Computed values

- hafnon (hafnium orthosilicate), Co replacing Hf, charge -1, spin 2, about C2v symmetry, nucleus: Si with 4 O at 1.61 to 1.62 Å, 2.79 Å from the atom with the most spin: HSE06 (remark: the isotropic part lacks core polarization) principal ²⁹Si hyperfine value (smallest in size) 1.76 MHz, principal ²⁹Si hyperfine value (middle in size) 3.06 MHz, principal ²⁹Si hyperfine value (largest in size) 3.87 MHz
- (10-10) face of beta-Si3N4 bearing 4.5 NH2 and 4.5 NH species per square nanometre, surface N atom (bonded to H and Si, and to W of the adsorbate; level with the adsorbate-free surface's top heavy atom) beside intact adsorbed WF6, coverage 0.76 per nm²: r²SCAN+rVV10 (remark: a bond of the surface opens) bond length N-H 1.02 Å, bond length N-Si 1.75 Å, bond length N-W (to the adsorbate) 1.99 Å
- amorphous GaZnO_x (Ga/Zn = 1/5), O atom (of a hydroxyl; neighbours Zn at 2.02 Å (which has 4 O), Zn at 2.06 Å (4 O), Zn at 2.07 Å (2 O); H at 1.017 Å; 1.02 Å from the defect) at interstitial H (charge -1; as a hydroxyl; nearest metals Zn at 2.5 Å, Zn at 2.5 Å, Zn at 2.6 Å, Zn at 2.6 Å and Zn at 2.9 Å): r2SCAN (remark: not checked against measurements; a learned potential made the glass; it may ionize in a larger cell; metals trap two of the electrons, and in HSE06 such forms are almost never as stable as charge +1; includes a lasting rearrangement of the glass; without the cell's charged background, about 0.2 eV higher per unit of positive charge; with the core hole its sign may differ) initial-state O 1s binding-energy shift (relative to its element's mean in the defect-free film) 0.39 eV, initial-state O 1s binding-energy shift (relative to the same atom without the defect) 0.85 eV
- adsorbate-free MgO(100), ligand transfer O* + TaF5 → O-TaF4* + F*, which hands F to a top Mg atom (originally bonded to 5 O), 1.41 nm² cell: ωB97M-V//r²SCAN+rVV10 (remark: not checked against measurements; a halogen has also taken the site of a surface O) reaction energy (from the separated reactants to the product, at the best site found) -3.98 eV
- hydroxylated alpha-Al2O3 (0001) carrying 15.3 × 10¹⁴ bridging OH/cm², band of the symmetric Mo-F stretch of F bonded to Mo (one mode per cell) at the reacting site before the step O-H* + (O)2MoF4* → (O)3MoF3* + HF (earlier: MoF6 binds at O-H and loses F as HF, then the grafted group loses F as HF to another O-H), 1.4 nm² cell: PBEsol (remark: such values missed their lab check in r2SCAN+rVV10; less sure, as it couples to atoms that were held) harmonic wavenumber 608 cm-1
- wurtzite aluminum nitride (space group P63mc, No. 186), complex formed by C replacing N and Mg replacing Al, charge 0, spin 1, about Cs symmetry, nucleus: Al with 3 N at 1.86 to 1.90 Å and 1 C at 1.95 Å, 1.95 Å from the atom with the most spin: DD-PBE0 on HSE06 geometries (remark: the ground state is unsure) quadrupole coupling eQVzz/h of ²⁷Al 3.95 MHz, net spin on the atom (in its Voronoi cell) 0.007 electrons
- ZrC (space group Fm-3m), (210) surface, 15.8 Å slab, with a stepped cut in a cell of 4.71 × 10.54 Å, for the C atom 1.87 Å below the outermost atom: r2SCAN Bader charge -1.90 e, shortest C-Zr distance 2.156 Å
- TiO(CH3CH(CH3)O) adsorbed on N/Ti-terminated TiN(100): RPBE//rev-vdW-DF2 (remark: the same calculation in rev-vdW-DF2 missed its lab check) formation energy (against Ti(s), CH4(g), H2O(g) and H2(g)) 0.47 eV
- bare GaAs (110) substrate, Cl atom (bonded to Ga of the surface) of the adsorbed product of the step TiCl4 → TiCl3* + Cl*, coverage 0.74 per nm²: PBEsol ΔSCF on r²SCAN+rVV10 geometries (remark: its lab check passed, but had no case like this; the product may have lower forms) core-level Cl 2p3/2 binding energy (from the vacuum level of the adsorbate-free surface, calibrated to one measured line) 202.88 eV
- 4H-silicon carbide, Pt replacing Si, 4H polytype, charge -2, spin 1, on the hexagonal site of Si, about C3v symmetry, nucleus: Si with 4 C at 1.80 to 1.90 Å, 3.1 Å from the atom with the most spin, mean of 3 alike: DD-PBE0 on HSE06 geometries (remark: the ground state is unsure) net spin on the atom (in its Voronoi cell) 0.013 electrons
- Sn(NMe2)4 adsorbed on hydroxylated wurtzite ZnO(10-10), with 3.0 terminal OH, 3.0 bridging OH and 3.0 H2O per nm², coverage 0.75 per nm², intact: rev-vdW-DF2//r²SCAN+rVV10 (remark: not checked against measurements; at best metastable, as a reacted form is lower in r2SCAN+rVV10) adsorption energy (negative if bound) -0.96 eV
- silicon nitride cluster Si(NH2)2(OH)-NH2, first transition state of aqueous Si-N bond cleavage by OH⁻ with N(CH3)4⁺, 3 further explicit waters, etchant at 1 mol/L, its parts already together, associative path; at this point: Si-O forms and H transfer: ωB97M-V/SMD//B3LYP-D4 Si-N Wiberg bond order (bond to the leaving group) 0.72, intrinsic atomic orbital charge on the central Si 1.76 e, intrinsic atomic orbital charge on the leaving N -1.00 e, Si-O Wiberg bond order (forming bond) 0.18
- a shorted capacitor of polar (Pca21) Hf0.5Zr0.5O2 (001) between Mo(110) electrodes, 8 cation planes thick, ordered alloy, bcc Mo strained to fit the film, abrupt single-domain model, polarization counted from cubic fluorite, with 1/6 O added for each outermost cation at its top interface, polarized toward the top interface: PBEsol on r²SCAN+rVV10 geometries (remark: not checked against measurements) out-of-plane electric field in the film (negative if it opposes the polarization) 0.3 MV/cm
- amorphous InGaO_x (In/Ga = 1/5), Ga atom (neighbours O at 1.80, 1.84, 1.84 and 1.85 Å; nearest metal Ga at 2.90 Å; 2.68 Å from the defect) at an O vacancy (charge +2; the missing O was bonded to 3 Ga; nearest metals Ga at 2.1 Å, Ga at 2.3 Å, Ga at 2.7 Å, Ga at 2.7 Å and Ga at 3.8 Å): r2SCAN (remark: such values missed their lab check; a learned potential made the glass) quadrupole coupling C_Q of ⁷¹Ga 20.8 MHz, field-gradient asymmetry η 0.68
- clean InAs(001)-β2(2×4), reaction Ga(CH3)3(g) → Ga(CH3)2* + CH3* (dissociative adsorption; Ga(CH3)2 goes to the As atom and CH3 to the In atom) at a threefold atom at the trench's edge and the dimer atom that it bears (bare In and bare As), 2.96 nm² cell: transition-state theory on r²SCAN+rVV10 (remark: this method missed its lab check on barriers) log10 of the rate of crossing the barrier in s⁻¹ (from the gas at 1 Torr, per free site, 550 °C) 4.1, log10 of the rate of crossing the barrier in s⁻¹ (from the gas at 1 Torr, per free site, 700 °C) 3.5
- amorphous InGaZnO4, O atom (bonded to 1 In and 2 Ga; to 2 In and 2 Ga without the defect; 3.36 Å from the defect) at an O vacancy holding one H (charge -1; as H on metal; the missing O was bonded to 3 In and 1 Zn; nearest metals In at 1.7 Å, Zn at 1.7 Å, In at 2.1 Å, In at 2.5 Å and Ga at 3.6 Å): r2SCAN (remark: not checked against measurements; a learned potential made the glass; it may ionize in a larger cell; metals trap two of the electrons, and in HSE06 such forms are almost never as stable as charge +1; without the cell's charged background, about 0.2 eV higher per unit of positive charge; with the core hole its sign may differ) initial-state O 1s binding-energy shift (relative to its element's mean in the defect-free film) -0.01 eV, initial-state O 1s binding-energy shift (relative to the same atom without the defect) -0.15 eV